Simulation summary

| compound | symmetry | theory | remark | formation energy from the elements [eV atom⁻¹] |
|---|---|---|---|---|
| In3GaAsN2Sb | Cm | AM05 | doubtful: it includes the strain energy of another functional's geometry | 0.0 |
| HgCu₄ | I4/m | r2SCAN+SOC | doubtful: it includes the strain energy of another functional's geometry | 0.1 |
| Zr₈AgAuIn₂ | C2/m | optB88-vdW | doubtful: it includes the strain energy of another functional's geometry | -0.2 |
| Ga₂BN₂P | Imm2 | SCAN | doubtful: it includes the strain energy of another functional's geometry | -0.5 |
| Al₄AsBi₃ | R3m | r2SCAN+SOC | doubtful: it includes the strain energy of another functional's geometry | -0.1 |
| RbKAu₄P₂ | I-4 | r2SCAN | - | -0.4 |
| Lu4Se3S3 | Pmc21 | PET-OMat-S (machine-learned potential) | - | -1.9 |
| Sc2ZrTiAu8 | I4/mmm | PET-OMat-S (machine-learned potential) | - | -0.7 |
| BeCdGe2Bi4 | I-4 | SevenNet-0 (machine-learned potential) | - | 0.2 |
| BeCuGe₂As₄ | I-42m | PET-OMat-S (machine-learned potential) | - | -0.1 |
| Pd3Ga2 | I4/mmm | r2SCAN | - | -0.6 |
| CaSnSSe | Pmm2 | HSE06 | - | -1.3 |